First-principles data

Crystal; Symmetry; Theory; Shear modulus (Hill average) [GPa]; Young's modulus (Hill average) [GPa]; Poisson's ratio (Hill average); Longitudinal speed of sound in a polycrystal [km/s]; Transverse speed of sound in a polycrystal [km/s]; Elastic Debye temperature [K]
ScIn2N3; Immm; PET-MAD-S 1.6 (machine-learned potential); 109.7; 275.0; 0.253; 6.778; 3.895; 560.7